Computed values

PBE predicts that rock-salt CdTe [Fm-3m] has a bulk modulus of 47 GPa. In experiments on it, the bulk modulus is 68.7 GPa (6-coordinate, high-pressure phase).
PBEsol gives Cu3Au-type Ag3Au a bulk modulus of 133 GPa.